According to r2SCAN+D3(BJ), a 2D sheet of As2Te3 in #12 (2L) has an electron band mass of 0.08 m0.